Task: estimate the DFT (r2SCAN) result for Cs2KHfOF5 in No. 107.
Answer: distance to the next valence band 0.00 eV

Task: estimate the DFT (r2SCAN) result for Li6UO6 in R-3m.
Answer: bulk modulus 84 GPa

Task: estimate the DFT (r2SCAN) result for NiRh2Zn8 in Immm.
Answer: mean Bader basin volume (Ni) 13.4 Å³, mean Bader basin volume (Rh) 17.8 Å³ and mean Bader basin volume (Zn) 12.6 Å³

Q: What does DFT (r2SCAN) give for ScCo4Al3 in No. 123?
A: The quadrupole coupling size (Co) is 12.7 MHz and the highest NQR line (Co) is 2.69 MHz.